Simulation summary

Within RPBE on rescaled r2SCAN geometries, a pair of Ru atoms, each substituting for Cu, in copper (Cu) in Fm-3m, cubic (108 atoms in the defect-free supercell) (remark: the same calculation in r2SCAN missed its lab check on indium's pairs in Cu and Ag; the interaction reaches far, so further shells and periodic images may matter) is found to have a binding energy (of the most stable configuration found, positive if they attract) of 0.298 eV.